First-principles data

Compound; System; Method; Remark; Activation energy from the adsorbed state [eV]
SiO2(101) surface in the α-cristobalite phase with a silanol number of 4.9 OH/nm² (single silanols); etch step (*O)3Si(NH2) + HF(g) + H2O(g) → (*O)2SiF(NH2) + *OH + H2O(g) (HF breaking the Si-O back bond, with H2O as the proton's relay), 1.63 nm² surface cell; HSE06-D3(BJ)//r2SCAN+rVV10 with a CCSD(T) cluster correction; "r2SCAN+rVV10 missed its lab check on barriers; a proton is already shared or passed in the adsorbed state; other bonds change too"; 1.40